DFT results

Formula, System, Theory, Remark, Result
"bare Ge(100), with buckled dimers (p(2×2)) versus amorphous SiO2 with 4.1 OH per nm²", "initial uptake of methylsilane with no inhibitor, precursor at 10 Pa", transition-state theory on optB88-vdW//r²SCAN+rVV10 (no better than guessing on published processes), "r2SCAN+rVV10 missed its lab check on sticking probabilities; first steps on ideal surfaces, not a film's selectivity; one patch of a glass that a learned potential made; the limits are for a further step that takes 1 s or no time; the slab has a lower form; this approach missed its lab check on selectivity", lower limit of log10 of the uptake rate on bare Ge over that on SiO2 (400 °C) 3.7; lower limit of log10 of the uptake rate on bare Ge over that on SiO2 (500 °C) 1.7; lower limit of log10 of the uptake rate on bare Ge over that on SiO2 (600 °C) 0.2; upper limit of log10 of the uptake rate on bare Ge over that on SiO2 (400 °C) 4.7; upper limit of log10 of the uptake rate on bare Ge over that on SiO2 (500 °C) 4.3; upper limit of log10 of the uptake rate on bare Ge over that on SiO2 (600 °C) 3.9
"Zr(NMe2)4 adsorbed on 4H-SiC(0001), with one OH on each top Si atom", "coverage 1.02 per nm², reacted: ZrC8H26N4 (with H2 from the surface, on O)", HSE06-D3//r²SCAN+rVV10, not checked against measurements; an idealized termination; other products may be lower, reactive adsorption energy from the gas (negative if exothermic) -2.63 eV
amorphous ternary oxide containing indium and gallium in a mole ratio of 1 to 1, "In atom (bonded to 5 O; 3.37 Å from the defect) at interstitial H (charge -1; as a hydroxyl; nearest metals Ga at 2.3 Å, In at 2.5 Å, In at 2.8 Å, In at 3.1 Å and In at 3.4 Å)", DFT (r2SCAN), "not checked against measurements; a learned potential made the glass; metals trap two of the electrons, and in HSE06 such forms are almost never as stable as charge +1; includes a lasting rearrangement of the glass; without the cell's charged background, about 0.2 eV higher per unit of positive charge; with the core hole its sign may differ", initial-state In 1s binding-energy shift (relative to its element's mean in the defect-free film) -0.15 eV; initial-state In 1s binding-energy shift (relative to the same atom without the defect) 0.18 eV
dissociation of an isolated Si(GeH3)F3 molecule into Si(GeH3)F2 and F⁻ upon capture of a free electron, -, CCSD(T)//ωB97X-D3(BJ), not checked against measurements, thermochemical threshold energy at 0 K 3.54 eV
the aqueous cleavage of the Si-N bond of Si(NHSiH3)(OH)2-NHSiH3 (a cluster model of silicon nitride) by H3PO4, "3 further explicit waters, etchant at 1 mol/L, associative path", PBE0-D3(BJ)/SMD//B3LYP-D4, this method missed its lab check, "Gibbs energy of the reactant complex relative to the separated reactants (25 °C) 13.3 kJ/mol; Gibbs energy of the first transition state relative to the separated reactants (Si-O forms, 25 °C) 41.2 kJ/mol; Gibbs energy of the intermediate relative to the separated reactants (adduct, 25 °C) 2.6 kJ/mol; Gibbs energy of the second transition state relative to the separated reactants (Si-N breaks, 25 °C) 18.2 kJ/mol; Gibbs energy of the product complex relative to the separated reactants (25 °C) -41.9 kJ/mol"
c-silicon, "Si_i-Ge_Si associate, charge -1, spin 1/2, about Cs symmetry", hybrid DFT (HSE06), probably depends on the cell's size; sensitive to the k-mesh, net spin on all the Ge atoms 0.13 electrons; net spin on all the Si atoms 0.87 electrons
O_i in a-In-Ga-Zn-O (In:Ga:Zn = 10:1:1), "at a site where it rests at charge 0 as a peroxide ion, with O bonded to In at 2.29 Å, In at 2.37 Å, and O bonded to Zn at 2.07 Å, In at 2.18 Å, In at 2.30 Å", HISS, "a learned potential made the glass; not checked against measurements, and a related check on crystals missed; a single hole may be bound too weakly; one site in one model", effective correlation energy U 0.17 eV
cubic (B1) Al0.75Sc0.25N with 12.5% Be on the cation sublattice and 4.17% compensating vacancies on the N sublattice, "stress-free, one quasi-random Al30Sc12Be6N46 cell", r²SCAN+rVV10, this method missed its lab check, energy relative to the wurtzite phase 123.8 meV per formula unit